Simulation summary

formula; case; functional; remark; harmonic wavenumber [cm-1]
hydroxylated (101) face of α-cristobalite SiO₂ with 4.9 OH nm⁻² present as single silanols; "band of the bend of OH bonded to Si (mixed with the Si-O stretch of O bonded to Hf and Si; the higher in wavenumber of 2 such; one mode per cell) at the reacting site before the step O-Hf(C5H5)(OH)2* + H2O → O-Hf(OH)3* + CpH (earlier: HfCp(NMe2)3 binds at O-H and loses NMe2 as HNMe2, then H2O replaces the grafted group's NMe2 with OH, releasing HNMe2 (twice)), simulation cell of 1.6 nm²"; r2SCAN+rVV10; such values missed their lab check in r2SCAN+rVV10; 1077